Calculated properties

Tm, (001) film, about 8 Å thick, with La for the outermost Tm; PBEsol+U (remark: doubtful); electronic density of states near the Fermi level (within about 0.2 eV) 2.422 states/eV per atom; spin polarisation in the vicinity of the Fermi level -9.81 %
Pd4BiAs3 [Imm2], (010) surface, 6.0 Å film; DFT (PBEsol); electronic density of states near the Fermi level (within about 0.2 eV) 0.604 states/eV per atom
CoCuPdSn [P3m1, #156], (11-20) surface plane, thickness t = 7.8 Å; r2SCAN meta-GGA (remark: doubtful); electronic density of states near the Fermi level (within about 0.2 eV) 0.502 states/eV per atom; spin polarisation in the vicinity of the Fermi level -15.57 %
Ni2SbSn [P-6m2, #187]; DFT (PBEsol); electronic density of states near the Fermi level (within about 0.2 eV) 0.493 states/eV per atom; Fermi-surface average of v_F 6.556 10⁵ m/s; VRH shear modulus G 58.71 GPa; Hill-averaged Young's modulus 153.4 GPa; elastic constant C11 192.4 GPa; elastic constant C12 108.4 GPa
Nb5Se4 [I4/m], (001) surface, 6.8 Å film; MS0; electronic density of states near the Fermi level (within about 0.2 eV) 0.512 states/eV per atom
MnAu3 [I4/mmm], (100) surface, 4.0 Å film; HSE06 hybrid DFT; electronic density of states near the Fermi level (within about 0.2 eV) 0.307 states/eV per atom; spin polarisation in the vicinity of the Fermi level -2.33 %; largest local magnetic moment (spin contribution) 4.591 μB
BaCoO3 [Cmcm], (100) surface, 8.5 Å film; r²SCAN+rVV10; electronic density of states near the Fermi level (within about 0.2 eV) 0.179 states/eV per atom; spin polarisation in the vicinity of the Fermi level 47.39 %; largest local magnetic moment (spin contribution) 1.966 μB
CoGeZr [Pnma, #62], (0 0 1) surface plane, thickness t = 3.6 Å; r2SCAN meta-GGA; electronic density of states near the Fermi level (within about 0.2 eV) 1.017 states/eV per atom
ThCr2Si2-type As2Rh2Sr; DFT (PBEsol); electronic density of states near the Fermi level (within about 0.2 eV) 0.640 states/eV per atom
CaSc4Ga5 [P4/mmm], (110) surface, 9.5 Å film; r²SCAN+D3(BJ)-ATM+SOC; electronic density of states near the Fermi level (within about 0.2 eV) 0.543 states/eV per atom
BaInSr [F-43m, #216]; DFT (PBEsol); electronic density of states near the Fermi level (within about 0.2 eV) 1.255 states/eV per atom; Fermi-surface average of v_F 2.330 10⁵ m/s; VRH shear modulus G 9.46 GPa; Hill-averaged Young's modulus 24.42 GPa; elastic constant C11 37.60 GPa; elastic constant C12 10.39 GPa
Ni4ZnAl [C2/m], (100) surface, 7.6 Å film; r2SCAN meta-GGA; electronic density of states near the Fermi level (within about 0.2 eV) 1.053 states/eV per atom
TaW4Mo [P21/m], (010) surface, 8.9 Å film; MS-PBEl; electronic density of states near the Fermi level (within about 0.2 eV) 0.693 states/eV per atom
TaW2MoP4 [P-6m2], (11-20) surface, 6.5 Å film; optB88-vdW; electronic density of states near the Fermi level (within about 0.2 eV) 0.847 states/eV per atom
NbPd, (100)-oriented slab, slab thickness of about 9 Å, indexed in the ordered cell, Nb atoms nearest the surface replaced with V; HSEsol; electronic density of states near the Fermi level (within about 0.2 eV) 0.454 states/eV per atom; spin polarisation in the vicinity of the Fermi level 23.98 %; largest local magnetic moment (spin contribution) 2.079 μB
Fe3Ir, (100) film, about 8 Å thick ({0001} on the underlying hexagonal axes), with Co for the outermost Fe; HSE06 hybrid DFT; electronic density of states near the Fermi level (within about 0.2 eV) 0.389 states/eV per atom; spin polarisation in the vicinity of the Fermi level -28.63 %; largest local magnetic moment (spin contribution) 3.201 μB
L10 VIr [P4/mmm], (101) surface, 4.4 Å film; HSE06 hybrid DFT (remark: doubtful); electronic density of states near the Fermi level (within about 0.2 eV) 0.786 states/eV per atom
NiRh2 [P-3m1, #164]; HSE06 hybrid DFT; electronic density of states near the Fermi level (within about 0.2 eV) 0.651 states/eV per atom; spin polarisation in the vicinity of the Fermi level -19.85 %; largest local magnetic moment (spin contribution) 1.131 μB
AgCuLaY [F-43m, #216]; HSE06 hybrid DFT; electronic density of states near the Fermi level (within about 0.2 eV) 0.584 states/eV per atom; Fermi-surface average of v_F 4.882 10⁵ m/s
ordered InP0.5Sb0.5 [P2_1/m, #11], (0 1 0) surface plane, thickness t = 11.0 Å; r2SCAN meta-GGA; electronic density of states near the Fermi level (within about 0.2 eV) 0.379 states/eV per atom
Y5RuIr4 [P4/mmm], (110) surface, 4.8 Å film; HSE12s (remark: doubtful); electronic density of states near the Fermi level (within about 0.2 eV) 0.368 states/eV per atom
CoRh2Se6, (100)-oriented slab, ≈9-Å-thick layer, indices in the ordered crystal's lattice basis; r2SCAN meta-GGA (remark: doubtful: the average over energy may be far from the value at the Fermi level itself, and can even change the other way); electronic density of states near the Fermi level (within about 0.2 eV) 0.618 states/eV per atom
GaRhRuZr [F-43m, #216], (1 1 0) surface plane, thickness t = 4.4 Å; DFT (PBEsol); electronic density of states near the Fermi level (within about 0.2 eV) 0.664 states/eV per atom
AgSeY2 [Cmcm, #63], (1 1 0) surface plane, thickness t = 7.8 Å; r2SCAN meta-GGA; electronic density of states near the Fermi level (within about 0.2 eV) 0.798 states/eV per atom
Ag3Sn [I4/mmm], (100) surface, 6.3 Å film; DFT-LDA; electronic density of states near the Fermi level (within about 0.2 eV) 0.414 states/eV per atom
CrIr3 [Pm-3m, #221]; mBEEF; electronic density of states near the Fermi level (within about 0.2 eV) 0.670 states/eV per atom; Fermi-surface average of v_F 5.910 10⁵ m/s; spin polarisation in the vicinity of the Fermi level 37.05 %; largest local magnetic moment (spin contribution) 2.325 μB
PtTa5 [C2/m, #12], (1 1 0) surface plane, thickness t = 9.5 Å; DFT (PBEsol); electronic density of states near the Fermi level (within about 0.2 eV) 0.785 states/eV per atom
CdHg2Te3 [F222, #22]; DFT-LDA; electronic density of states near the Fermi level (within about 0.2 eV) 0.374 states/eV per atom
CuO6RhSr2, (100)-oriented slab, roughly 10 angstroms thick; DFT (PBEsol); electronic density of states near the Fermi level (within about 0.2 eV) 0.451 states/eV per atom; spin polarisation in the vicinity of the Fermi level -35.09 %; largest local magnetic moment (spin contribution) 0.862 μB
Ga2PdRu [P4/mmm, #123], (1 1 0) surface plane, thickness t = 6.5 Å; mBEEF; electronic density of states near the Fermi level (within about 0.2 eV) 0.448 states/eV per atom
Se2Y3 [R-3c, #167], (10-10) surface plane, thickness t = 7.9 Å; HSE06 hybrid DFT; electronic density of states near the Fermi level (within about 0.2 eV) 0.533 states/eV per atom
YCuP [P-6m2], (11-20) surface, 9.7 Å film; HSE06 hybrid DFT; electronic density of states near the Fermi level (within about 0.2 eV) 0.487 states/eV per atom